r2SCAN+rVV10 run on amorphous InGaZnO4 with 6.9 OH per 100 Å² of surface, tricarbonyl(trimethylenemethane)ruthenium adsorbed on a full inhibitor layer of (dimethylamino)trimethylsilane (bound by SiMe3(NMe2) + H* → SiC3H9* + C2H7N; 3.4 per nm²), 1.16 nm² cell (remark: not checked against measurements; one patch of a glass that a learned potential made; the slab has a lower form) finished: molecular E_ads, negative for exothermic adsorption = -0.41 eV